First-principles data

| Crystal | Space group | Functional | Mean distance d_avg of the 6 nearest atoms from the Sr site [Å] |
|---|---|---|---|
| monoclinic SrCaO4 | No. 12 | GGA-PBEsol | 2.508 |